Computed values

Formula	Symmetry	System	Functional	Remark	E$_{f}$ [eV]
Ta$_{6}$Ga$_{5}$	P6$_{3}$/mmc	neutral Ga self-interstitial, supercell of 44 atoms, under tantalum-rich conditions	DFT (PBEsol)	-	0.23
Y$_{3}$Rh$_{9}$Sn$_{3}$Si$_{2}$	P$\bar{6}$2m	neutral Si vacancy, pure-element reservoirs, 34-atom supercell	MACE-MPA-0 (machine-learned potential)	-	2.77
La$_{2}$AlGe$_{2}$	P4/mbm	neutral Ge vacancy, pure-element reservoirs, 30-atom supercell	HSE06 hybrid DFT	doubtful: it includes the strain energy of another functional's geometry	1.80
Cs$_{2}$Pt$_{3}$Te$_{4}$	Fmmm	neutral Cs vacancy, pure-element reservoirs, 36-atom supercell	r2SCAN meta-GGA	-	2.55
Hf$_{2}$Ru$_{6}$C	Fm$\bar{3}$m	neutral Hf vacancy, pure-element reservoirs, 36-atom supercell	DFT (PBEsol)	-	6.04
Li$_{2}$BaSrSb$_{2}$	P$\bar{3}$m1	neutral Sr-on-Ba antisite, pure-element reservoirs, 24-atom supercell	HSE06 hybrid DFT	doubtful: it includes the strain energy of another functional's geometry	0.20
GdAl$_{2}$Si$_{2}$	P$\bar{3}$m1	neutral Al vacancy, pure-element reservoirs, 30-atom supercell	MACE-MPA-0 (machine-learned potential)	-	1.41
HfPd14Ag	P4/mmm	neutral Pd vacancy (site 3 of 5), 32-atom cell, from the pure elements	HSE06 hybrid DFT	doubtful: it includes the strain energy of another functional's geometry	1.50